ordered Mo0.5W0.5O3 (P4mm)
functional: TPSS
remark: doubtful: it includes the strain energy of another functional's geometry
alloy formation enthalpy from the P4/nmm parent compounds WO3 and MoO3: 2.211 meV atom⁻¹